Crystal & Symmetry & System & Method & Remark & Result \\
\hline
Mo$_{4}$S$_{5}$Se$_{2}$Te & - & 2D sheet & DFT-LDA & doubtful & ionization energy 5.67 eV \\
CdHg$_{3}$S$_{2}$Se$_{2}$ & Amm2, no. 38 & - & PET-MAD-S 1.6 (machine-learned potential) & - & shear modulus (Hill average) 13.43 GPa; Young's modulus (Hill average) 37.01 GPa; highest zone-centre vibration of the computed cell 260.8 cm⁻¹; Poisson's ratio (Hill average) 0.378; longitudinal speed of sound in a polycrystal 3.122 km/s; transverse speed of sound in a polycrystal 1.384 km/s \\
Ga$_{3}$Mg$_{4}$Pt$_{2}$ & - & film with its surfaces parallel to the (100) planes, thickness: approx. 14 Å, indexing: ordered cell, substitution: Al for outermost Mg & SCAN+rVV10 & - & work function 4.27 eV \\
Co$_{12}$P$_{7}$Zr$_{2}$ & P$\bar{6}$, no. 174 & tellurium at the phosphorus position ($\mathrm{Te_{P}}$) (site 1 of 3), substituted fraction x = 1/14 & DFT (PBEsol) & doubtful: the average over energy may be far from the value at the Fermi level itself, and can even change the other way & spin polarisation near the Fermi level -3.65 % \\
Al$_{2}$CuTi & R$\bar{3}$m, no. 166 & - & EAM (force field) & - & elastic constant C44 27.88 GPa; Poisson's ratio (Hill average) 0.339; longitudinal speed of sound in a polycrystal 5.452 km/s; transverse speed of sound in a polycrystal 2.694 km/s; elastic Debye temperature 358.2 K \\
Cr$_{2}$TaW & Fm$\bar{3}$m, no. 225 & iron at the chromium position ($\mathrm{Fe_{Cr}}$), substituted fraction x = 1/16 & OFR2 & - & density of states within about 0.4 eV of the Fermi level 0.618 states/eV per atom \\
Ca$_{2}$Cu$_{3}$Ga$_{4}$Zn & P$\bar{4}$m2, no. 115 & germanium at the gallium position ($\mathrm{Ge_{Ga}}$) (site 3 of 3), substituted fraction x = 1/16 & HSE06 hybrid DFT & doubtful: the cells may differ in a second way, such as a distortion that only some of them made, so their differences needn't come from the stated change & density of states within about 0.4 eV of the Fermi level 0.324 states/eV per atom \\
Hf$_{3}$InZr$_{3}$ & P6$_{3}$/m, no. 176 & titanium at the zirconium position ($\mathrm{Ti_{Zr}}$), substituted fraction x = 1/12 & r²SCAN+D3(BJ)+SOC & doubtful: it includes the strain energy of another functional's geometry & substitution energy 0.28 eV \\
L10 NiPt & - & arsenic at the nickel position ($\mathrm{As_{Ni}}$), with 6.25% arsenic & PBEsol+DMFT & - & largest lasting moment of a d shell in the paramagnet 0.380 μB; largest instantaneous moment of a d shell 1.067 μB \\
ε-InSe & - & rhenium at the indium position ($\mathrm{Re_{In}}$) (site 1 of 2), with 25% rhenium & r²SCAN+rVV10 & doubtful & net spin moment of the cell 0.340 μB; largest spin moment on one atom 0.256 μB \\
Hf3ZrTiSe10 & - & Sb substituting for Se (site 2 of 10) in a sheet, 1 in 20 & r2SCAN meta-GGA & doubtful & work function 5.61 eV \\
Cd4Hg2Se3Te3 & P3m1 & Ag substituting for Hg (next to 1 Se and 3 Te), 1 in 6 & HSE06 hybrid DFT & doubtful & net spin moment of the cell 0.000 μB; largest spin moment on one atom 0.000 μB \\
(10$\bar{1}$0) Au$_{6}$SiSr surface & R$\bar{3}$m, no. 166 & 7.7 Å thick film & vdW-DF2 & - & work function 4.30 eV \\
PdS$_{2}$Y$_{4}$ & Cmcm, no. 63 & neutral palladium-site vacancy ($\mathrm{V_{Pd}}$), 28-atom supercell, referenced to the pure elements & HSE06 hybrid DFT & doubtful: it includes the strain energy of another functional's geometry & formation energy 2.97 eV \\
(11$\bar{2}$0) IrSb surface & P6$_{3}$/mmc, no. 194 & 12.0 Å thick film & r²SCAN+SOC & doubtful: it includes the strain energy of another functional's geometry & surface energy 1.10 J/m² \\
FePTa & Pnma, no. 62 & - & PBEsol+DMFT & - & largest lasting moment of a d shell in the paramagnet 0.071 μB; largest instantaneous moment of a d shell 1.660 μB; mass enhancement of the quasiparticles 1.208 \\